DFT results

| formula | case | functional | Zn-C bond length in the transition state (breaking bond) [angstrom] | magnitude of the imaginary frequency at the transition state in the rigid-slab approximation [cm⁻¹] | Q$_{ads}$^TS (Bader, net) [e] | ZPE(TS) − ZPE(reactant state) [eV] |
|---|---|---|---|---|---|---|
| dissociation step *Zn(C$_{2}$H$_{5}$)$_{2}$ → *Zn(C$_{2}$H$_{5}$) + *C$_{2}$H$_{5}$ on Zn/Ir(111) with 15.5 Zn atoms per nm² already on the surface | 1.03 nm² surface supercell | rev-vdW-DF2 | 2.30 | 46 | -0.17 | -0.01 |